compound  space group  theory  theoretical VBM–CBM gap [eV]
Hf2TaNbGe2  Immm  vdW-DF-cx  0.00